Simulation summary

- a single Co adatom on one layer of pseudomorphic Pd on Cu(100): transition-state theory on PBEsol (remark: not checked against measurements; the adatom is partly embedded, or the surface buckles under it; probably depends on the cell's size; the added element's arrangement is assumed; the prefactor is assumed, and may be tenfold off) adatom-surface atom exchange rate per path at 25 °C 0.0050 s⁻¹, adatom-surface atom exchange rate per path at 100 °C 6.8 s⁻¹, adatom-surface atom exchange rate per path at 250 °C 27000 s⁻¹, adatom-surface atom exchange rate per path at 400 °C 2.9e+06 s⁻¹
- single Co adatom on the Mo_0.75Mn_0.25 top layer of Mo(110): transition-state theory on PBEsol (remark: not checked against measurements; the added element's arrangement is assumed; the prefactor is assumed, and may be tenfold off) adatom-surface atom exchange rate per path at 25 °C 0.00042 s⁻¹, adatom-surface atom exchange rate per path at 100 °C 0.62 s⁻¹, adatom-surface atom exchange rate per path at 250 °C 2600 s⁻¹, adatom-surface atom exchange rate per path at 400 °C 260000 s⁻¹